formula	space group	method	result
K2S2O7	Cm	DFT-PBE	calculated band gap 4.96 eV
WMoCl6	R32	r²SCAN+U+rVV10	density 4.18 g/cm³; energy above competing phases 41 meV/atom